Simulation summary

crystal, space group, case, method, result
Sr2TiVO6, "P4/mmm, no. 123", -, SCAN, density of states within about 0.2 eV of the Fermi level 0.183 states/eV per atom; spin polarisation near the Fermi level 99.55 %; largest spin moment on one atom 0.975 μB
Al2Cu, "P-3m1, no. 164", +1.2% biaxial strain parallel to (0001), DFT-PBEsol, density of states within about 0.2 eV of the Fermi level 0.241 states/eV per atom; mean Fermi velocity 10.14 10⁵ m/s